Ti3SnO8 (Immm) by DFT (r2SCAN) => formation energy -2.92 eV per atom
pyrochlore Hf$_{2}$La$_{2}$O$_{7}$ (Fd-3m, #227) by G0W0 from r²SCAN (with r²SCAN's spin-orbit coupling added) => computed least direct gap by G0W0 with spin-orbit coupling 6.42 eV, computed excess of the least direct gap over the band gap by G0W0 with spin-orbit coupling 0.00 eV
YKSiS$_{4}$ (P2$_{1}$, #4) by hybrid DFT (HSE06) => computed band gap 3.87 eV
HfTl$_{2}$SeS$_{2}$ (P2$_{1}$/m, #11) by r²SCAN+rVV10 => magnetic moment 0.00 μB per atom
CoNaAs (P4/nmm, #129) by DFT (LDA) => volume 16.2 Å³ per atom
matlockite-type BaBrF, temperature: 300, grain: 20 by Boltzmann equation in PET-MAD, on a structure that the potential relaxed and DFT didn't => mean lattice thermal conductivity at 300 K by the Boltzmann equation in a learned potential 2.18 W/(m K), lattice thermal conductivity in its best direction at 300 K by the Boltzmann equation in a learned potential 2.50 W/(m K), lattice thermal conductivity in its worst direction at 300 K by the Boltzmann equation in a learned potential 1.55 W/(m K), ratio of the best direction's lattice thermal conductivity to the worst's at 300 K by the Boltzmann equation in a learned potential 1.61, mean lattice thermal conductivity with one isotope of each element at 300 K by the Boltzmann equation in a learned potential 2.19 W/(m K), mean width of the phonons, as a share of their frequency, at 300 K by the Boltzmann equation in a learned potential 2.72 %
GaCd$_{2}$CuTe$_{4}$ (I-42m, #121) by perturbation theory (r²SCAN) => electronic permittivity, as AMSET was given it 9.5
Sr2CoAl8 (P4/mmm) by G0W0 from r²SCAN => lifetime of electrons at 2 eV by G0W0 8.3 fs, inelastic mean free path of electrons at 2 eV by G0W0 4.5 nm, inelastic mean free path of electrons at 5 eV by G0W0 1.5 nm, lifetime of holes at 2 eV by G0W0 4.1 fs, inelastic mean free path of holes at 2 eV by G0W0 1.1 nm
Nb$_{2}$Ba$_{4}$O$_{9}$ (P6$_{3}$/m, #176) by r²SCAN with the gap of HSE06, with independent particles => highest principal long-wave refractive index 1.97, energy of the single oscillator that stands for its dispersion 9.2 eV
Cs3Ag3P2 (R-3m) by r²SCAN+rVV10 => shear modulus 9 GPa, Young's modulus 25 GPa
Gd$_{2}$SeI$_{2}$ (R-3m, #166) by r²SCAN+rVV10 => bulk modulus 28 GPa
CdAs$_{2}$ (Pna2$_{1}$, #33) by DFT (r2SCAN) => density 5.29 g/cm³, energy above competing phases 6 meV/atom, cohesive energy 2.41 eV/atom; vs experimental value: CdAs2 (I4122): density = 5.8 g/cm³ (directly measured)
La$_{2}$O$_{6}$S (C2/c, #15) by DFT (r2SCAN) => density 5.45 g/cm³, energy above competing phases -122 meV/atom, cohesive energy 6.04 eV/atom; vs experimental value: density = 5.58 g/cm³ (X-ray density)
Zr$_{2}$Se$_{2}$S (R-3m, #166) by r²SCAN+rVV10 => bulk modulus 49 GPa
RbHoBr4 (C2/c), (33-1) surface by r²SCAN+rVV10 => surface energy 0.18 J/m²
Mn$_{2}$Cu$_{3}$Sr$_{4}$O$_{4}$Se$_{4}$ (Ibam, #72) by DFT (r2SCAN) => shear modulus 50 GPa, Young's modulus 125 GPa
Ba2AgInO4 (P4/mbm) by DFT (r2SCAN) => magnetic moment 0.00 μB per atom
Al$_{2}$CaSi$_{6}$O$_{16}$ (P1, #1) by DFT (r2SCAN) => electronic permittivity 2.31, lowest optical vibration at Γ 45 cm⁻¹, highest vibration at Γ, with the longitudinal shift 1260 cm⁻¹
Sc4P3Se (Cmmm) by linear response in r²SCAN => electron-phonon coupling λ 0.18
Sn$_{2}$CuSr (Cmcm, #63) by DFT (r2SCAN) => spin polarisation of the current, negative for the minority spin 0.00 %, lowest plasma frequency of any direction 2.32 eV, highest plasma frequency of any direction 5.48 eV, resistivity times mean free path 19.5 10⁻¹⁶ Ω m², resistivity times mean free path, along the best axis 14.3 10⁻¹⁶ Ω m², resistivity times mean free path, along the worst axis 56.2 10⁻¹⁶ Ω m²
ordered Mg$_{0.5}$Hg$_{0.5}$Te (R3m, #160) by AMSET without the carriers' screening of phonons (r²SCAN's bands fitted to HSE06's, with spin-orbit coupling) => mobility of holes at 600 K by AMSET 24 cm²/(V s), peak power factor with holes at 600 K by AMSET 8.4 μW/(cm K²), Seebeck coefficient with 10¹⁹ holes per cm³ at 600 K by AMSET 328 μV/K, peak figure of merit with holes at 600 K for an assumed lattice 0.33, mobility of holes at 600 K by AMSET along the second-best axis 32 cm²/(V s), rate at which polar phonons scatter holes in the pure crystal at 600 K 153.7 per ps
orthorhombic RhLaO$_{3}$ by DFT (r2SCAN) => lattice thermal conductivity in its best direction at 300 K by the Boltzmann equation in r2SCAN 6.39 W/(m K)
TbLa$_{3}$O$_{6}$ (R-3, #148) by hybrid DFT (HSE06) (remark: 4f levels left out) => computed band gap 5.31 eV
Y2In4S9 (P-3c1), temperature: 300, mass of: Y, mass: 121.8 by Boltzmann equation in PET-MAD, on a structure that the potential relaxed and DFT didn't, with Y's mass set to 121.8 => share of the lattice thermal conductivity that is tunnelling between modes at 300 K by the Boltzmann equation in a learned potential, with one element's mass changed 11.87 %, share of the heat-carrying phonons' scattering that is by four-phonon collisions at 300 K by the Boltzmann equation in a learned potential, with one element's mass changed 10.1 %, free path beyond which half of the heat is carried at 300 K by the Boltzmann equation in a learned potential, with one element's mass changed 40.8 nm, lattice thermal conductivity along a at 300 K by the Boltzmann equation in a learned potential, with one element's mass changed 2.55 W/(m K), lattice thermal conductivity along b at 300 K by the Boltzmann equation in a learned potential, with one element's mass changed 2.55 W/(m K), lattice thermal conductivity along c at 300 K by the Boltzmann equation in a learned potential, with one element's mass changed 3.29 W/(m K)